Simulation summary

BaPd$_2$Ga [Pmmn, #59]
functional: r2SCAN
G: 19 GPa
E: 51 GPa